Calculated properties

thermal ALD of Mo on Mo(110) from MoO2Br2, then SiH(CH3)3, doses: 10 Pa for 2 s then 100 Pa for 10 s, with 5 s purges | a mean-field microkinetic model on r²SCAN+rVV10//rev-vdW-DF2 (worse than guessing on published processes) (remark: this model missed its lab check; some by-products' volatility is assumed; saturation is unsure, as dense layers rebuild the surface; no growth of Mo, with solid SiO2 favoured; that may be false, as this functional puts deposition too far uphill; not yet steady) | net Mo growth per cycle (400 °C): 0.00 atoms/nm²
thermal ALD, film: Mo3Si, starting surface: Mo3Si(110), Si-terminated, pulse sequence: MoO2Cl2, SiH3CH3, doses: 10 Pa for 2 s then 100 Pa for 10 s, with 5 s purges | a mean-field microkinetic model on rev-vdW-DF2 (worse than guessing on published processes) (remark: this model missed its lab check; some by-products' volatility is assumed; saturation is unsure, as dense layers rebuild the surface; self-limited growth, off the film's composition, with solid C favoured) | net Mo growth per cycle (300 °C): 2.1 atoms/nm² | net Si growth per cycle (300 °C): 4.2 atoms/nm² | net Mo growth per cycle (400 °C): 4.9 atoms/nm² | net Si growth per cycle (400 °C): 9.8 atoms/nm²
thermal ALD of MoSi2 on Si-terminated tetragonal MoSi2(112) using MoCl4 and then Si3H8, doses: 10 Pa for 2 s then 100 Pa for 10 s, with 5 s purges | a mean-field microkinetic model on r²SCAN+rVV10//rev-vdW-DF2 (worse than guessing on published processes) (remark: this model missed its lab check; some by-products' volatility is assumed; saturation is unsure, as dense layers rebuild the surface; no growth of MoSi2; that may be false, as this functional puts deposition too far uphill) | net Mo growth per cycle (200 °C): 0.00 atoms/nm² | net Si growth per cycle (200 °C): 0.00 atoms/nm² | net Mo growth per cycle (300 °C): 0.076 atoms/nm² | net Si growth per cycle (300 °C): 0.047 atoms/nm²